Within r2SCAN, an O vacancy near the interface of ZrO2/SiO2 on the Si(001) substrate (0.1 Å into the amorphous SiO2 from interface 1, the upper (001) face of Si against SiO2, at a site bonded to 2 Si, Fermi level at the VBM of Si, against O2 molecules) (remark: one site in one model; not checked against measurements) is found to have a formation energy (charge 0) of 4.62 eV. the dissociation of adsorbed NH3 into adsorbed NH2 and H on the Al/Co-terminated CoAl(110) surface was studied in rev-vdW-DF2 (remark: not checked against measurements), where its reaction energy (each species adsorbed separately) equals -0.41 eV. Within LAK on r²SCAN geometries, an O atom (bonded to 1 Ga and 3 Zn at 1.87 to 2.07 Å) in a-InGaZnO4 (low density, 5.53 g/cc) (sample 7, generated by quenching, no defect introduced) (remark: such values missed their lab check; a learned potential made the glass) is found to have a quadrupole coupling C_Q of ¹⁷O of -2.79 MHz. a free-standing (001) film of 8 cation layers cut from polar orthorhombic (Pca21) ZrO2 (polar axis c, with 1 × (F⁻ added on the positive face and O replaced by F on the negative face) per 27 Å² cell) was studied in one-shot HSE06 on r²SCAN+rVV10 orbitals and geometries (remark: not checked against measurements; the k-mesh can miss a band edge), where its electron affinity (from the bulk band edge, polarization's positive face) equals 1.77 eV and its electron affinity (from the bulk band edge, polarization's negative face) equals 2.70 eV. Within HSE06 (partly with r²SCAN force constants) + T-matrix and Boltzmann transport, Au at the In position in ZB indium phosphide (neutral defect with 2 unpaired electrons) (remark: the same calculation in r2SCAN missed its lab check; leaves out scattering by the defect's spin or reorientation; from a small supercell, whose images affect the defect strongly) is found to have a lattice thermal conductivity at 300 K (1e17 defects/cm³) of 70.2 W/(m K), a lattice thermal conductivity at 300 K (1e18 defects/cm³) of 61.5 W/(m K), a lattice thermal conductivity at 300 K (1e19 defects/cm³) of 35.9 W/(m K) and a lattice thermal conductivity at 300 K (1e20 defects/cm³) of 12.0 W/(m K). zincblende Al0.67Sc0.33N with 4.17% Y cation substitution (fully relaxed Al30Sc16Y2N48 supercell, one special quasi-random structure) was studied in HSE06 on r²SCAN+rVV10 geometries (remark: this method missed its lab check), where its calculated band gap (counting any defect levels) equals 3.83 eV. The etch step (*O)SiF3 + H2(g) → *OH + SiHF3(g) (H2 breaking the last Si-O back bond; once the site has reacted with 1 HF) on OH-terminated α-quartz SiO2(0001) (geminal silanols, 9.7 OH/nm²) (cell area 1.44 nm²) was studied in r²SCAN+rVV10, where its calculated gap of the thin slab with its surface states (before the step) equals 6.26 eV and its calculated gap of the thin slab with its surface states (after the step, with any gaseous product gone) equals 6.24 eV. Within BEEF-vdW on rescaled rev-vdW-DF2 geometries, As in place of one Si atom 0.6 Å below the Si-terminated hexagonal MoSi2(10-11) surface (remark: the same calculation in rev-vdW-DF2 missed its lab check on pure metals) is found to have a substitution energy (As taken from gaseous AsH3 minus 3/2 H2, Si returned to solid Si) of -1.10 eV and a segregation energy (from the like site 4.5 Å deep, negative if this site is favored) of -1.38 eV. An O vacancy (charge +1; the missing O was bonded to 3 In and 1 Zn; nearest metals In at 2.3 Å, In at 2.4 Å, Zn at 2.5 Å, In at 2.8 Å and Ga at 3.0 Å) in amorphous In-Ga-Zn oxide (In:Ga:Zn = 2:1:3) was studied in HSE06 on r²SCAN geometries (remark: not checked against measurements; a learned potential made the glass; this form is never the stable one in HSE06), where its standard deviation of the whole ESR pattern from In, Ga and H hyperfine splittings equals 525.2 mT, its standard deviation of the whole ESR pattern from In, Ga and H hyperfine splittings (without the nucleus that adds most) equals 3.7 mT and its participation ratio of the spin (as a share of a cell of about 160 atoms) equals 0.034. An O atom (bonded to 2 Ga and 1 Zn; 3.62 Å from the defect) (the higher in shift of 2 such) at interstitial H (charge -1; as a hydroxyl; nearest metals Ga at 2.4 Å, Zn at 2.6 Å, In at 2.9 Å, Zn at 3.0 Å and Zn at 3.0 Å) in amorphous In-Ga-Zn oxide (In:Ga:Zn = 1:3:2) was studied in r2SCAN (remark: not checked against measurements; a learned potential made the glass; metals trap two of the electrons, and in HSE06 such forms are almost never as stable as charge +1; includes a lasting rearrangement of the glass; without the cell's charged background, about 0.2 eV higher per unit of positive charge; with the core hole its sign may differ), where its initial-state O 1s binding-energy shift (relative to its element's mean in the defect-free film) equals 0.10 eV and its initial-state O 1s binding-energy shift (relative to the same atom without the defect) equals -0.32 eV. An O atom (bonded to 1 In, 1 Ga and 2 Zn; 2.64 Å from the defect) at an O vacancy (charge +2; the missing O was bonded to 3 In and 1 Ga; nearest metals In at 2.2 Å, Ga at 2.2 Å, In at 2.4 Å, In at 2.7 Å and Zn at 3.0 Å) in amorphous oxide with a metal composition of In:Ga:Zn = 4:1:1 was studied in r2SCAN (remark: not checked against measurements; a learned potential made the glass; includes a lasting rearrangement of the glass; without the cell's charged background, about 0.2 eV higher per unit of positive charge; with the core hole its sign may differ), where its initial-state O 1s binding-energy shift (relative to its element's mean in the defect-free film) equals 0.88 eV and its initial-state O 1s binding-energy shift (relative to the same atom without the defect) equals 0.66 eV. the gas-phase dissociation Al(CF3)3⁺ (in loosely held pieces) → Al(CF3)2⁺ (rearranged) + CF3 was studied in ωB97M-V//ωB97X-D3(BJ) (remark: not checked against measurements), where its dissociation energy at 0 K equals 0.30 eV.